According to HSE, Cu3Co4 (space group I4/mmm) (-2% uniaxial deformation along [100]) has a computed E_gap of 0.00 eV. According to MGGAC, CdPd4O8 (space group R-3m) has a computed E_gap of 0.00 eV.